Simulation summary

Task: estimate the r2SCAN result for HfMn2Ni9 (I4/mmm, No. 139) (I4/mmm site ordering, fraction of unlike pairs = 67%).
Answer: E_f -0.26 eV/atom

Q: What does HSE06 give for Co2Ir (I4/mcm, No. 140) (remark: doubtful: it includes the strain energy of another functional's geometry)?
A: The E_f is 0.29 eV/atom.

Q: What does LDA give for CeNi (Pm-3m, No. 221)?
A: The electronic density of states near the Fermi level (within about 0.2 eV) is 2.568 states/eV per atom and the mean carrier speed at the Fermi energy is 1.955 10⁵ m/s.

Q: What does PBEsol+D3 give for K3SbO4 (Imm2)?
A: The hole effective mass (harmonic mean over directions) is 3.200 mₑ.

Q: What does PBEsol give for ordered Ta0.375Nb0.625N (P-6m2, No. 187) (P-6m2 site ordering, fraction of unlike pairs = 6%)?
A: The electronic density of states near the Fermi level (within about 0.4 eV) is 0.129 states/eV per atom and the total-energy difference E − E(ordered P3m1) is 0.534 meV atom⁻¹.

Q: What does mTASK give for ordered AgZnAl0.5Ga0.5Se3 (P1, No. 1) (-4.5% axial strain in the [010] direction)?
A: The computed VBM–CBM gap is 1.62 eV.

Q: What does PET-MAD-S 1.6 (machine-learned potential) give for Y2ZnIn (Amm2, No. 38)?
A: The frequency of the lowest Γ-point optical mode (negative values denote imaginary frequencies) is 95.15 cm⁻¹.

Task: estimate the AK13 result for C22H12N2O2S (P-1, No. 2) (pressure: 1.5 GPa) (remark: doubtful).
Answer: me* 6.05 mₑ

Task: estimate the PBEsol result for AgCu2O4 (Imma, No. 74) (-1.5% biaxial strain parallel to (010)).
Answer: reflectivity at 589 nm 40.18 %, refractive index at 589 nm 2.640, absorption index k at 589 nm 2.099, refractive index at 193 nm 1.563 and absorption index k at 193 nm 1.389

Task: estimate the HSE03 result for VRe8 (I4/mmm, No. 139).
Answer: computed VBM–CBM gap 0.00 eV

Task: estimate the HSE06 result for TaPd (R-3m, No. 166).
Answer: isotropic aggregate VP 4.347 km s⁻¹, isotropic aggregate VS 1.928 km s⁻¹ and elastic Debye temperature θD 255.3 K

Task: estimate the LDA result for ZrCuSiP (P4/nmm, No. 129).
Answer: electronic density of states near the Fermi level (within about 0.2 eV) 0.177 states/eV per atom

Q: What does r2SCAN give for Ni3Au2AgSn2 (Amm2, No. 38)?
A: The unit cell dimension a is 4.313 angstrom, the unit-cell parameter b is 5.994 angstrom, the c lattice constant is 9.884 angstrom, the volumetric mass density is 11.90 g cm⁻³ and the mean nearest-neighbour distance is 2.700 angstrom.

Q: What does HSE06+D3(BJ) give for ReMo3S7Se (P3m1, No. 156)?
A: The cell volume per atom is 16.9 Å3/atom.

Task: estimate the HSE06 result for Pb4CdS3Se2 (R3m, No. 160) (under biaxial strain of +1.5% in the (11-20) plane, other dimensions fixed).
Answer: computed VBM–CBM gap 1.15 eV

Q: What does HSE06 give for CuMoF6 (P6_3/mmc, No. 194)?
A: The magnetization M is 0.12 μ_B/atom.